Computed values

Within r2SCAN+rVV10 shifted to the HSE06 gap, half-Heusler BiPtCe is found to have a direct absorption at 589 nm of 54 per μm and an efficiency of an ideal solar cell 0.5 μm thick by direct absorption of 0.1 %.